mTASK run on CdAl4As4S [R3m], -0.75% biaxial strain in the (0001) plane finished: calculated lowest direct bandgap = 3.286 eV